First-principles data

transition-state theory on ωB97M-V//r2SCAN+rVV10 gives bis(ethylcyclopentadienyl)ruthenium adsorbed on hydroxylated monoclinic HfO2(-111), with 2.3 terminal OH and 2.3 bridging OH per nm² (1.31 nm² cell) (remark: not checked against measurements) an Arrhenius activation energy for molecular desorption (250 °C) of 1.09 eV, a common logarithm of k_des in s⁻¹ for the molecularly adsorbed species leaving intact at 150 °C of 4.7, a common logarithm of k_des in s⁻¹ for the molecularly adsorbed species leaving intact at 250 °C of 7.2, a common logarithm of k_des in s⁻¹ for the molecularly adsorbed species leaving intact at 350 °C of 8.9 and a common logarithm of k_des in s⁻¹ for the molecularly adsorbed species leaving intact at 450 °C of 10.1.
transition-state theory on ωB97M-V//r2SCAN+rVV10 predicts that H2 adsorbed on amorphous SiO2 with 4.1 OH per nm², carrying the product of O-H* + Mo(MeCp)(CO)2(NO) → O-Mo(CO)2(NO)* + MeCpH (surface cell area 1.45 nm²) (remark: not checked against measurements; one patch of a glass that a learned potential made; the slab has a lower form) has an Arrhenius activation energy for molecular desorption (250 °C) of 0.23 eV, a common logarithm of k_des in s⁻¹ for the molecularly adsorbed species leaving intact at 150 °C of 12.1, a common logarithm of k_des in s⁻¹ for the molecularly adsorbed species leaving intact at 250 °C of 12.6 and a common logarithm of k_des in s⁻¹ for the molecularly adsorbed species leaving intact at 350 °C of 13.0.
transition-state theory on optB88-vdW//r2SCAN+rVV10 predicts that tricarbonyl(trimethylenemethane)ruthenium adsorbed on GaN(0001) surface terminated by OH on three quarters of the top Ga and by H₂O on the remaining quarter (surface cell area 1.05 nm²) (remark: not checked against measurements; the polar slab has an unscreened field; the slab has a lower form) has an Arrhenius activation energy for molecular desorption (250 °C) of 0.49 eV, a common logarithm of k_des in s⁻¹ for the molecularly adsorbed species leaving intact at 150 °C of 11.1, a common logarithm of k_des in s⁻¹ for the molecularly adsorbed species leaving intact at 250 °C of 12.2 and a common logarithm of k_des in s⁻¹ for the molecularly adsorbed species leaving intact at 350 °C of 13.0.
transition-state theory on r2SCAN+rVV10 predicts that Mo(CO)6 adsorbed on a full inhibitor layer of hexanethiol (bound by HexSH → C6H13S* + ½ H2; 5.6 per nm²), less one molecule per cell, on bare TiN(100) (1.78 nm² cell) (remark: not checked against measurements; with estimated vibrations) has an Arrhenius activation energy for molecular desorption (250 °C) of 0.44 eV, a log10 of the prefactor of molecular desorption in s⁻¹ at 250 °C of 16.4, a common logarithm of k_des in s⁻¹ for the molecularly adsorbed species leaving intact at 150 °C of 11.2, a common logarithm of k_des in s⁻¹ for the molecularly adsorbed species leaving intact at 250 °C of 12.2 and a common logarithm of k_des in s⁻¹ for the molecularly adsorbed species leaving intact at 350 °C of 12.9.
transition-state theory on rev-vdW-DF2//r2SCAN+rVV10 predicts that MoO2Cl2 adsorbed on a full inhibitor layer of aniline (bound by aniline + OH* → C6H6N* + H2O; 3.6 per nm²) on wurtzite CoO(0001) with 5.7 bridging OH per nm² (a model of native cobalt oxide) (surface cell area 1.40 nm²) (remark: not checked against measurements; this method nearly closes the oxide's gap; with estimated vibrations) has an Arrhenius activation energy for molecular desorption (400 °C) of 1.83 eV, a common logarithm of k_des in s⁻¹ for the molecularly adsorbed species leaving intact at 250 °C of 0.2, a common logarithm of k_des in s⁻¹ for the molecularly adsorbed species leaving intact at 400 °C of 4.2 and a common logarithm of k_des in s⁻¹ for the molecularly adsorbed species leaving intact at 550 °C of 6.7.
transition-state theory on optB88-vdW//r2SCAN+rVV10 predicts that H2 adsorbed on Si(100)-(2×1), with one H on each dimer atom, carrying the product of Ru(dmbd)(CO)3 → Ru(dmbd)(CO)2* + CO (surface cell area 1.18 nm²) (remark: not checked against measurements) has an Arrhenius activation energy for molecular desorption (250 °C) of 0.01 eV, a common logarithm of k_des in s⁻¹ for the molecularly adsorbed species leaving intact at 150 °C of 12.5, a common logarithm of k_des in s⁻¹ for the molecularly adsorbed species leaving intact at 250 °C of 12.5, a common logarithm of k_des in s⁻¹ for the molecularly adsorbed species leaving intact at 350 °C of 12.5 and a common logarithm of k_des in s⁻¹ for the molecularly adsorbed species leaving intact at 450 °C of 12.5.
transition-state theory on rev-vdW-DF2//r2SCAN+rVV10 predicts that HfCl4 adsorbed on a full inhibitor layer of aniline (bound by aniline → aniline*; 1.3 per nm²), less one molecule per cell, on bare Ir(111) slab (surface cell area 1.59 nm²) (remark: not checked against measurements; a better pose may have been missed; with estimated vibrations) has an Arrhenius activation energy for molecular desorption (250 °C) of 1.92 eV, a common logarithm of k_des in s⁻¹ for the molecularly adsorbed species leaving intact at 150 °C of -5.6, a common logarithm of k_des in s⁻¹ for the molecularly adsorbed species leaving intact at 250 °C of -1.2 and a common logarithm of k_des in s⁻¹ for the molecularly adsorbed species leaving intact at 350 °C of 1.8.
transition-state theory on r2SCAN+rVV10 gives dimethylbis(methylcyclopentadienyl)hafnium adsorbed on a full inhibitor layer of aniline (bound by aniline → C6H6N* + ½ H2; 1.9 per nm²), less one molecule per cell, on bare Ru(0001) slab (surface cell area 1.57 nm²) (remark: not checked against measurements; with estimated vibrations) an Arrhenius activation energy for molecular desorption (250 °C) of 2.50 eV, a log10 of the prefactor of molecular desorption in s⁻¹ at 250 °C of 19.7, a common logarithm of k_des in s⁻¹ for the molecularly adsorbed species leaving intact at 150 °C of -10.1, a common logarithm of k_des in s⁻¹ for the molecularly adsorbed species leaving intact at 250 °C of -4.4 and a common logarithm of k_des in s⁻¹ for the molecularly adsorbed species leaving intact at 350 °C of -0.5.
transition-state theory on r2SCAN+rVV10 gives MoF6 adsorbed on Mo(110), with half a layer of O in threefold hollows (2×1) (1.12 nm² cell) (remark: not checked against measurements; includes a rearrangement of the surface) an Arrhenius activation energy for molecular desorption (250 °C) of 2.24 eV, a log10 of the prefactor of molecular desorption in s⁻¹ at 250 °C of 16.1, a common logarithm of k_des in s⁻¹ for the molecularly adsorbed species leaving intact at 150 °C of -10.6, a common logarithm of k_des in s⁻¹ for the molecularly adsorbed species leaving intact at 250 °C of -5.5, a common logarithm of k_des in s⁻¹ for the molecularly adsorbed species leaving intact at 350 °C of -2.0 and a common logarithm of k_des in s⁻¹ for the molecularly adsorbed species leaving intact at 450 °C of 0.4.
transition-state theory on optB88-vdW//r2SCAN+rVV10 gives bis(ethylcyclopentadienyl)ruthenium adsorbed on a full inhibitor layer of trimethoxy(propyl)silane (bound by Si(nPr)(OMe)3 → SiC6H15O3* + ½ H2; 1.4 per nm²), less one molecule per cell, on bare Co(0001) slab (surface cell area 1.47 nm²) (remark: not checked against measurements; with estimated vibrations) an Arrhenius activation energy for molecular desorption (250 °C) of 1.23 eV, a common logarithm of k_des in s⁻¹ for the molecularly adsorbed species leaving intact at 150 °C of 3.6, a common logarithm of k_des in s⁻¹ for the molecularly adsorbed species leaving intact at 250 °C of 6.4 and a common logarithm of k_des in s⁻¹ for the molecularly adsorbed species leaving intact at 350 °C of 8.3.
transition-state theory on optB88-vdW//r2SCAN+rVV10 predicts that bis(ethylcyclopentadienyl)ruthenium adsorbed on clean (110)-oriented NiAl surface (surface cell area 0.92 nm²) (remark: not checked against measurements; crowded by its periodic images) has an Arrhenius activation energy for molecular desorption (250 °C) of 1.01 eV, a common logarithm of k_des in s⁻¹ for the molecularly adsorbed species leaving intact at 150 °C of 4.9, a common logarithm of k_des in s⁻¹ for the molecularly adsorbed species leaving intact at 250 °C of 7.2, a common logarithm of k_des in s⁻¹ for the molecularly adsorbed species leaving intact at 350 °C of 8.7 and a common logarithm of k_des in s⁻¹ for the molecularly adsorbed species leaving intact at 450 °C of 9.8.
transition-state theory on optB88-vdW//r2SCAN+rVV10 predicts that tetrakis(dimethylamido)hafnium adsorbed on hydroxylated hexagonal La2O3(0001), with 10.0 OH per nm² (1.20 nm² cell) (remark: not checked against measurements; includes a rearrangement of the surface; the slab has a lower form; the surface has many forms, and lower ones may exist) has an Arrhenius activation energy for molecular desorption (250 °C) of 1.73 eV, a common logarithm of k_des in s⁻¹ for the molecularly adsorbed species leaving intact at 150 °C of 4.2, a common logarithm of k_des in s⁻¹ for the molecularly adsorbed species leaving intact at 250 °C of 8.1, a common logarithm of k_des in s⁻¹ for the molecularly adsorbed species leaving intact at 350 °C of 10.8 and a common logarithm of k_des in s⁻¹ for the molecularly adsorbed species leaving intact at 450 °C of 12.7.
transition-state theory on optB88-vdW//r2SCAN+rVV10 predicts that HfCl4 adsorbed on a full inhibitor layer of aniline (bound by aniline → C6H6N* + ½ H2; 3.5 per nm²), less one molecule per cell, on W(110) surface covered by half a monolayer of oxygen on triply coordinated sites in a (2×1) pattern (surface cell area 1.70 nm²) (remark: not checked against measurements; the inhibitors move aside, over an unknown barrier; with estimated vibrations) has an Arrhenius activation energy for molecular desorption (250 °C) of 0.77 eV, a common logarithm of k_des in s⁻¹ for the molecularly adsorbed species leaving intact at 150 °C of 8.0, a common logarithm of k_des in s⁻¹ for the molecularly adsorbed species leaving intact at 250 °C of 9.8 and a common logarithm of k_des in s⁻¹ for the molecularly adsorbed species leaving intact at 350 °C of 11.0.
transition-state theory on rev-vdW-DF2//r2SCAN+rVV10 predicts that (cyclopentadienyl)trimethoxohafnium adsorbed on a full inhibitor layer of butanethiol (bound by BuSH → C4H9S* + ½ H2; 6.1 per nm²), less one molecule per cell, on bare Cu(111) slab (surface cell area 1.48 nm²) (remark: not checked against measurements; with estimated vibrations) has an Arrhenius activation energy for molecular desorption (250 °C) of 0.56 eV, a common logarithm of k_des in s⁻¹ for the molecularly adsorbed species leaving intact at 150 °C of 11.7 and a common logarithm of k_des in s⁻¹ for the molecularly adsorbed species leaving intact at 250 °C of 13.0.
transition-state theory on HSE06-D3(BJ)//r2SCAN+rVV10 predicts that H2 adsorbed on amorphous WO3 with 4.1 OH per nm² (a model of tungsten's native oxide), carrying the product of O-H* + Ru(C6H6)(chd) → O-Ru(C6H6)(chd·H)* (1.46 nm² cell) (remark: not checked against measurements; one patch of a glass that a learned potential made) has an Arrhenius activation energy for molecular desorption (250 °C) of 0.02 eV, a common logarithm of k_des in s⁻¹ for the molecularly adsorbed species leaving intact at 150 °C of 11.9, a common logarithm of k_des in s⁻¹ for the molecularly adsorbed species leaving intact at 250 °C of 12.0, a common logarithm of k_des in s⁻¹ for the molecularly adsorbed species leaving intact at 350 °C of 12.0 and a common logarithm of k_des in s⁻¹ for the molecularly adsorbed species leaving intact at 450 °C of 12.0.
transition-state theory on rev-vdW-DF2//r2SCAN+rVV10 gives bis(ethylbenzene)molybdenum adsorbed on bare cubic TaN(100), distorted (surface cell area 1.54 nm²) (remark: not checked against measurements; a structure isn't fully relaxed; its electronic state is in doubt; the adsorbed molecule has a nearly broken bond; the ideal slab's distortion is peculiar to this cell) an Arrhenius activation energy for molecular desorption (250 °C) of 1.17 eV, a common logarithm of k_des in s⁻¹ for the molecularly adsorbed species leaving intact at 150 °C of 5.1, a common logarithm of k_des in s⁻¹ for the molecularly adsorbed species leaving intact at 250 °C of 7.8, a common logarithm of k_des in s⁻¹ for the molecularly adsorbed species leaving intact at 350 °C of 9.6 and a common logarithm of k_des in s⁻¹ for the molecularly adsorbed species leaving intact at 450 °C of 10.9.